Computed values

Q: What does r2SCAN+rVV10 give for a substrate-free TiO₂ film (tetragonal rutile, P42/mnm) with (101) orientation and 6 layers of cations (at +2% biaxial strain, bare) (remark: not checked against measurements; the k-mesh can miss a band edge)?
A: The ionisation energy (mean of both faces) is 6.91 eV, the EA (average of both surfaces) is 4.49 eV and the calculated E_gap (counting any surface states) is 2.42 eV.

Q: What does rev-vdW-DF2 give for the loss of one F atom from adsorbed SiF₄ to the W(110) surface, leaving SiF₃* and F* (remark: this method missed its lab check; DFT didn't follow the whole path)?
A: The transition-state energy relative to the adsorbed reactant is 0.21 eV and the transition-state level on the energy profile, with the gas-phase reactant as zero is -0.01 eV.

Q: What does r2SCAN (VASP) give for Ca substituting for Al at the (111) coherent twin boundary in aluminum [Fm3̄m]?
A: The net atomic charge of Ca from Bader analysis, site nearest the fault plane is 1.1 e, the distance from Ca on the site closest to the fault plane to its nearest Al neighbor is 2.923 Å, the Ca off-site displacement (site nearest the fault plane) is 0.00 Å, the Bader charge of Ca far from the fault is 1.1 e, the minimum Ca–Al distance far from the fault plane is 2.917 Å and the distance of the Ca atom from its ideal site in the bulk-like region far from the fault is 0.00 Å.

Task: estimate the optB88-vdW on rev-vdW-DF2 geometries result for an ordered monolayer of the carboxylic acid C13H23F3O2 (R-COOH → RCOO* + H*, R = 12,12,12-trifluorododecyl, H* on a surface anion) on Al₂O₃(0001) (α phase, clean surface) (3.41 molecules per nm², 2 per cell) (remark: not checked against measurements).
Answer: ΔE_rxn per molecule (vs uncoated surface + gas, negative if favourable) -3.85 eV

Q: What does transition-state theory on PBEsol with r2SCAN+rVV10's prefactor give for a lone Mn ad-atom directly on AlN(101̄0), with no layer in between (remark: the same calculation in r2SCAN+rVV10 missed its lab check on barriers)?
A: The site-to-site jump frequency per path along the easiest direction at 25 °C is 8.9e+06 s⁻¹, the site-to-site jump frequency per path along the easiest direction at 100 °C is 1.1e+08 s⁻¹, the site-to-site jump frequency per path along the easiest direction at 250 °C is 2e+09 s⁻¹ and the site-to-site jump frequency per path along the easiest direction at 400 °C is 9.9e+09 s⁻¹.

Task: estimate the detailed balance with unit sticking on RPBE//rev-vdW-DF2 result for CHCCHCO adsorbed on Si-terminated CoSi2(111) (remark: the same calculation in rev-vdW-DF2 missed its lab check on binding energies).
Answer: log10 of the rate constant for desorption in s⁻¹ at 200 °C 1.1, log10 of the rate constant for desorption in s⁻¹ at 300 °C 4.5 and log10 of the rate constant for desorption in s⁻¹ at 400 °C 6.9

Task: estimate the PBEsol result for beryllium incorporated on the scandium sublattice (Be_Sc) in L12 scandium trialuminide (remark: not checked against measurements).
Answer: relaxation volume ΔV_rel -4.0 Å^3, minimum dE_f/dε over defect orientations for biaxial tensile strain in the (001) plane 32 meV/%, upper bound over defect orientations of the formation energy change per unit tensile biaxial strain in the (001) plane 44 meV/%, strain derivative of the defect formation energy for uniaxial stress along [100] (tensile strain positive), minimum over defect orientations 8 meV/% and strain derivative of the defect formation energy for uniaxial stress along [100] (tensile strain positive), maximum over defect orientations 18 meV/%

Q: What does rev-vdW-DF2 give for SiN on Al-terminated γ-TiAl(110) (remark: this method missed its lab check)?
A: The E_f [NH₃(g)/SiH₄(g)/H₂(g) reference] is -1.39 eV.